Simulation summary

r2SCAN+rVV10 predicts that NiC6ON2H4Cl2 (space group P2/c) has an incompressibility of 26 GPa.

DFT (r2SCAN) gives brownmillerite-type Sr2In2O5 an incompressibility of 110 GPa.

r2SCAN+U gives SrLaFeSnO6 (space group Pc) an incompressibility of 168 GPa.

r2SCAN+rVV10 gives K2Hg2NiBr8 (space group C2/m) an incompressibility of 18 GPa.

r2SCAN+rVV10 gives CaIn2Bi (space group P4/mmm) an incompressibility of 42 GPa.

r2SCAN+rVV10 predicts that Bi3TeS6 (space group P-1) has an incompressibility of 26 GPa.

DFT (r2SCAN) predicts that CrCoB3 (space group Cmcm) has an incompressibility of 259 GPa.

r2SCAN+rVV10 gives CsYCdSe3 (space group Cmcm) an incompressibility of 27 GPa.

DFT (r2SCAN) predicts that BaSrPb2O6 (space group Pmc21) has an incompressibility of 120 GPa.

r2SCAN+rVV10 predicts that Ni3In2Se2 (space group R-3m) has an incompressibility of 87 GPa.

DFT (r2SCAN) gives Ta18AlGe11 (space group C2) an incompressibility of 205 GPa.

r2SCAN+D4 predicts that AgBrF5 (space group P-1) has an incompressibility of 19 GPa.